First-principles data

In₂Ca₃N₄ in No. 15 was studied in PET-MAD-S 1.6+D3(BJ) (machine-learned potential), where its volume equals 15 Å^3/atom.